First-principles data

Formula & System & Functional & Remark & Result \\
\hline
polar o-HfO2 (011) (bulk Pmn2_1, free-standing slab, 5 cation layers) & indexed on a 3.4 × 5.1 × 3.8 Å cell, with 1 HF taken up on each face per 43 Å² cell, faces named by its polarization as cut & r2SCAN+rVV10 & not checked against measurements; the film left that phase as it relaxed, and what it became depends on the search & mean bond length in cation layer 1 (counted from the polarization's positive face) 2.112 Å; mean bond length in cation layer 2 (counted from the polarization's positive face) 2.120 Å; mean bond length in cation layer 3 (counted from the polarization's positive face) 2.119 Å; mean bond length in cation layer 4 (counted from the polarization's positive face) 2.116 Å; mean bond length in cation layer 5 (counted from the polarization's positive face) 2.109 Å \\
isolated AlN(100) slab of 8 cation planes built from the B1 (Fm-3m) phase & 2×2 cell, with 3 H2O taken up on each face per 32 Å² cell & r2SCAN+rVV10 & not checked against measurements; it may have no barrier to the lower form; only metastable & mean bond length in cation layer 1 (counted from the surface, mean of both faces) 1.975 Å; mean bond length in cation layer 2 (counted from the surface, mean of both faces) 2.005 Å; mean bond length in cation layer 3 (counted from the surface, mean of both faces) 2.016 Å; mean bond length in cation layer 4 (counted from the surface, mean of both faces) 2.015 Å \\
free-standing β-Ga2O3 (-201) slab (C2/m phase) with 6 cation layers & indexed on a 12.2 × 3.0 × 5.8 Å cell, 2×1 cell, with 2 × (O added as a peroxide) on each face per 45 Å² cell & r2SCAN+rVV10 & not checked against measurements & mean bond length in cation layer 1 (counted from the surface, mean of both faces) 1.915 Å; mean bond length in cation layer 2 (counted from the surface, mean of both faces) 1.891 Å; mean bond length in cation layer 3 (counted from the surface, mean of both faces) 1.933 Å \\